Crystal & Space group & System & experimental value & Functional & Remark & Result \\
\hline
kyanite (Al2SiO5) & - & Cu at the Si position (CuSi) (site 2 of 2), 1 in every 8 substituted & undoped Al2SiO5 (kyanite, P-1): band gap = 9.4 eV (300 K, normal-incidence specular reflectance) & DSH & doubtful & theoretical largest energy gap near the Fermi level 3.435 eV \\
Na3NbSe4 & I-43m & (001) surface, 14.7 Å film & - & r2SCAN & - & E_vac − E_VBM 6.02 eV \\
Rh8Al(110) & I4/mmm & 11.3 Å thick & - & r²SCAN+D3(BJ) & doubtful: it includes the strain energy of another functional's geometry & surface energy σ 2.85 J m-2 \\
InSnSb & P3m1 & Ga at the Sn position (GaSn), dopant: Ga, 11.1% & - & HSE06 & - & DOS near EF (about ±0.4 eV) 0.354 states/eV per atom \\